•Ge≡O3 defect near the GeO2/Ge(001) interface, 3.7 Å into the amorphous GeO2 from interface 2, total charge 0, reaction: Ge• + H2O → Ge-OH + H / r²SCAN+rVV10 + transition-state theory with a kT/h prefactor (remark: one path at one site in one model; the released atom ends up bonded, not free; not checked against measurements) / base-10 logarithm of the reverse rate constant (s⁻¹) including zero-point energy at 125 °C -5.7 / base-10 logarithm of the reverse rate constant (s⁻¹) including zero-point energy at 400 °C 2.1